DFT results

formula; space group; case; theory; result
PdPtGeSi; Pm, #6; -3% uniaxial strain parallel to [100]; PET-OMat-S (machine-learned potential); "total energy per atom referenced to zero strain 3.673 meV per atom; uniaxial normal stress (compression negative) -2.507 GPa"
ordered Hg0.5Cd0.5S; P63mc, #186; [0001]–[11-20] shear strain: +0.75%; SevenNet-l3i5+D3(BJ) (machine-learned potential); "total energy per atom referenced to zero strain 0.044 meV per atom; shearing stress 0.075 GPa"